First-principles data

Compound, Symmetry, Functional, Result
AuPt4Pd4, "I4/mmm, No. 139", r2SCAN meta-GGA, imaginary part of the interband dielectric function at 3 eV 11; imaginary part of the interband dielectric function at 5 eV 4.5
ZnPd14Nb, "P4/mmm, No. 123", r2SCAN meta-GGA, average QTAIM atomic volume of Nb 12.3 Å3; average QTAIM atomic volume of Pd 15.4 Å3; average QTAIM atomic volume of Zn 11.1 Å3